a-InGaZnO4 model prepared by cooling at 3 K/ps, Zn atom (bonded to 4 O; 3.76 Å from the defect) at interstitial H (charge +1; as a hydroxyl; nearest metals Zn at 2.3 Å, Ga at 2.4 Å, In at 2.5 Å, In at 2.8 Å and Zn at 3.0 Å) by r2SCAN meta-GGA (remark: such values missed their lab check; a learned potential made the glass; includes a lasting rearrangement of the glass) => electric quadrupole interaction constant C_Q(⁶⁷Zn) -21.0 MHz, ηQ 0.56